Simulation summary

r²SCAN+U run on FeCu₂F₆ (Pnnn, No. 48) finished: theoretical bandgap energy = 0.24 eV
r²SCAN+rVV10 run on ZnNi₂MoP₃ (Pm, No. 6) finished: calculated density = 6.42 g/cm³, E_compound − E_competing phases = 123 meV per atom, E_coh = 4.43 eV atom⁻¹, DOS at EF = 0.28 per eV per atom
r²SCAN run on Al₈Fe₄Nb (I4/mmm, No. 139) (remark: the magnetic order is undecided) finished: net magnetic moment μ = 0.50 μ_B/atom
GGA-PBEsol run on CaVN2 (R-3m) finished: G-modulus = 135 GPa, E-modulus = 328 GPa
r²SCAN run on ZnCa₂O₃ (Cmc2₁, No. 36) finished: calculated density = 3.65 g/cm³, E_compound − E_competing phases = 99 meV per atom, E_coh = 4.94 eV atom⁻¹
r²SCAN+rVV10 run on SnPbTe₂ (R-3m, No. 166), (10-14) slab finished: surface formation energy = 0.34 J/m^2
r²SCAN+rVV10 run on AlIn₂AsP₂ (Cc, No. 9) finished: calculated density = 4.46 g/cm³, E_compound − E_competing phases = 19 meV per atom, E_coh = 3.66 eV atom⁻¹
r²SCAN run on KBa2Mn2As3 (Cmcm) finished: average volume per atom = 27.9 A^3/atom
r²SCAN run on ZnFe2S4 (Pmn21) finished: E_form = -0.61 eV atom⁻¹
r²SCAN+rVV10 run on Y₂GeS (I4₁/amd, No. 141) finished: average volume per atom = 23.2 A^3/atom
r²SCAN run on NaCl-type magnesium polonide finished: calculated density = 6.71 g/cm³, E_compound − E_competing phases = 72 meV per atom, E_coh = 2.64 eV atom⁻¹ [observed: MgPo (NiAs type, P63/mmc): density 6.7 g/cm³ (calculated from lattice parameters)]
r²SCAN run on potassium metagallate (I-42d, No. 122) finished: net magnetic moment μ = 0.00 μ_B/atom
HSE run on ZnWN2 (R3m) finished: HSE06 fully quasi-harmonic mean linear CTE at 300 K = 5.0 ppm/°C, absolute ratio of negative- to positive-Grüneisen mode contributions to thermal expansion at 300 K (HSE06) = 0.00 %
HSE run on Cu₂CeO₄ (I4₁/a, No. 88) finished: HSE06 mean altermagnetic band splitting = 0.071 eV
r²SCAN run on GaMg₂LaO₅ (P-1, No. 2) finished: theoretical min. direct gap = 3.89 eV
r²SCAN run on PdMgCa₄Si₂ (I4/mcm, No. 140) finished: average volume per atom = 23.5 A^3/atom
r²SCAN run on Sc2HfN (C2221) finished: E_form = -0.95 eV atom⁻¹
r²SCAN run on RuAl₂O₆ (P321, No. 150) finished: calculated density = 4.97 g/cm³, E_compound − E_competing phases = 89 meV per atom, E_coh = 5.55 eV atom⁻¹, DOS at EF = 0.23 per eV per atom
r²SCAN run on AlHfC (P4/nmm, No. 129) finished: average volume per atom = 13.7 A^3/atom
r²SCAN+U run on MgCrF7 (Imma) finished: average potential for lithium uptake down to 1.5 V = 3.61 V, specific capacity for lithium down to 1.5 V = 640 mAh/g, volume change on Li uptake down to 1.5 V = 1 %
r²SCAN+U run on MnNiAc₂O₆ (R-3, No. 148) finished: calculated density = 9.07 g/cm³, E_compound − E_competing phases = -48 meV per atom
r²SCAN run on La₃SrSbSe₄ (Pnma, No. 62) finished: calculated density = 5.53 g/cm³, E_coh = 4.98 eV atom⁻¹
r²SCAN+U run on Ruddlesden–Popper V₂Sr₃O₇ (I4/mmm, No. 139) finished: average volume per atom = 12.6 A^3/atom
r²SCAN+U+rVV10 run on Mn₂CoBiO₆ (Pc, No. 7) finished: E_form = -1.65 eV atom⁻¹